First-principles data

Q: What does r²SCAN+D3(BJ)+SOC give for Na5CuSbAs (space group R3m)?
A: The formation energy is -0.5 eV per atom.

Q: What does r²SCAN+D3(BJ) give for C6N4 (space group P21/c, No. 14) (at 1 gigapascals)?
A: The longest C bond length in the first coordination shell is 1.416 Å and the relative volume variation is -7.488 %.

Q: What does DFT-r2SCAN give for Cu2ZnGeTe2Se2 (space group P1, No. 1)?
A: The cell volume per atom is 24 Å^3/atom.

Task: estimate the DFT-HSE06 result for MoPd3 (space group R-3m, No. 166).
Answer: D(E) averaged from about 0.2 eV below to about 0.2 eV above EF 0.691 states/eV per atom and average electron speed at the Fermi level 5.767 10⁵ m/s

Task: estimate the DFT-PBEsol result for AgCu5 (space group P4/mmm, No. 123) (ε = +1.5% along [110], all other strain components zero).
Answer: D(E) averaged from about 0.2 eV below to about 0.2 eV above EF 0.304 states/eV per atom, energy relative to the unstrained structure 1.835 meV atom⁻¹ and stress along the uniaxial loading direction (positive for tension) 3.119 GPa

Q: What does PET-OMat-S (machine-learned potential) give for ScAuPtZn (space group F-43m, No. 216)?
A: The formation energy is -0.8 eV per atom.

Q: What does DFT (LDA) give for FeB (space group Cmcm) (+4.5% shear strain between [100] and [001])?
A: The magnetic moment is 0.7 μB per atom.
Experimentally, unstrained FeB (FeB type, Pnma) has a saturation moment per atom of 0.56 μB (bulk magnetic measurements).

Q: What does HSE03+SOC give for Sr2Ta2O7 (space group C2/m) (on the lattice of Ca2Ta2O7)?
A: The calculated Eg^dir is 6.033 eV.
Experimentally, unstrained Sr2Ta2O7 (Cmcm) has a band gap of 4.5 eV.